DFT results

monoclinic Al$_2$GaInN$_4$ [C2/m], at 8 gigapascals by r²SCAN -> calculated smallest direct gap 3.062 eV
MgBeC4 [Cmmm] by SCAN -> hole mass (harmonic mean over directions) 1.502 m_e
tetragonal GaZn$_2$AuY [I-4m2] by r²SCAN (remark: without LO-TO splitting) -> highest zone-center phonon frequency 257 cm⁻¹
rhombohedral EuOH [R-3m], (0001) in-plane biaxial strain of -3% by GGA-PBEsol -> strain normal to the (0001) plane 2.169 %